At the RPBE//rev-vdW-DF2 level, decomposition of adsorbed CHNH to adsorbed CH and adsorbed NH on the Pt(111) surface (remark: not checked against measurements) shows a reaction energy E_rxn, non-interacting separate adsorbates of -0.16 eV.